Q: What does HSE12s give for NiSe2 (P-3m1)?
A: The DOS within ~0.2 eV of E_F is 0.357 states/eV per atom and the average band velocity magnitude at E_F is 4.864 10⁵ m/s.

Task: estimate the WC result for MoP4 (molybdenum phosphide) (C2/c).
Answer: DOS within ~0.2 eV of E_F 0.087 states/eV per atom

Q: What does DFT (r2SCAN) give for TiNi2 intermetallic (Fd-3m) (uniaxial strain ε = +1.6% along [001])?
A: The DOS within ~0.2 eV of E_F is 1.177 states/eV per atom, the strain energy per atom is 2.153 meV per atom and the tension-positive uniaxial stress is 3.484 GPa.

Q: What does PBEsol+SOC give for FeNi2HgN (iron nickel mercury nitride) (P4/mmm) (at the lattice parameters of FeNi2ZnN)?
A: The DOS within ~0.2 eV of E_F is 0.852 states/eV per atom, the largest atomic spin magnetic moment is 1.946 Bohr magnetons and the maximum on-site orbital magnetic moment (absolute value) is 0.049 Bohr magnetons.

Task: estimate the DFT-PBEsol result for CuZn3Te4 (copper zinc telluride) (P-43m) ((110) biaxial strain, ε_∥ = +2%, ε_⊥ = 0).
Answer: DOS within ~0.2 eV of E_F 0.502 states/eV per atom, strain energy per atom 7.491 meV per atom and mean biaxial stress (tension positive) 2.142 GPa

Q: What does HSE03 give for TiTaSb (titanium tantalum antimonide) (I4/mmm)?
A: The DOS within ~0.2 eV of E_F is 0.462 states/eV per atom.

Task: estimate the DFT (LDA) result for KAgAsCl6 (C2) (remark: doubtful: the average over energy may be far from the value at the Fermi level itself, and can even change the other way).
Answer: DOS within ~0.2 eV of E_F 0.576 states/eV per atom

Task: estimate the optB88-vdW result for Ni7Ge (nickel germanide) (Fm-3m) ((001) in-plane biaxial strain of +2.4%).
Answer: DOS within ~0.2 eV of E_F 1.347 states/eV per atom, spin polarisation of the electronic states near the Fermi level -60.51 % and largest atomic spin magnetic moment 0.516 Bohr magnetons